Computed values

| Crystal | Symmetry | Functional | Lead of parallel spins by the RPA [meV per magnetic atom] |
|---|---|---|---|
| FeNbO4 | Pmma | the RPA on the spins' coupling (on r²SCAN+U's orbitals) | -132 |